Simulation summary

Within r2SCAN meta-GGA, CuAgZnGa in P4mm is found to have a ⟨ε$_2$^inter⟩ (800–2500 nm) of 31.
Cs$_5$H$_4$Br in C2/m was studied in r2SCAN meta-GGA, where its band gap E$_g$ neglecting spin-orbit coupling (r2SCAN) equals 3.26 eV.
Cr$_2$VO$_5$ in I4$_1$/amd was studied in r²SCAN+U, where its Weiss constant θ equals 33 K.
Ba$_2$GaF$_8$ in P$\bar{1}$ was studied in r2SCAN meta-GGA, where its ρλ figure of merit along the worst transport axis equals 229 ×10⁻¹⁶ Ω m² and its current spin polarisation P equals -100 %.
Within r2SCAN meta-GGA, Mg5Rh2AgBi2 in P4/mbm is found to have a density of states at the Fermi level with spin-orbit coupling of 0.37 per eV per atom.
Cu$_6$AmO$_8$Cl in Fm$\bar{3}$m was studied in r2SCAN meta-GGA, where its magnetic moment on the americium atom equals 4.66 μ_B.
Within r2SCAN meta-GGA, Sr$_2$RuIrSi$_2$ in P$\bar{4}$m2 is found to have a DOS at the Fermi level of 0.41 per eV per atom.
K2BaPu3O12 in P-1 was studied in r²SCAN+U, where its formation enthalpy equals -2.52 eV per atom.